Calculated properties

Cd4HgTe5 in R3m (-1.6% biaxial strain in the (0001) plane) was studied in PET-OMat-S (machine-learned potential), where its volume per atom equals 35.8 Å3/atom.